Computed values

[DFT (r2SCAN)] Au diffusion along the Σ11 (113)[1-10] symmetric tilt grain boundary in fcc Rh (remark: this method missed its lab check): energy of the segregated solute minus that at its most stable site in bulk Rh = -0.33 eV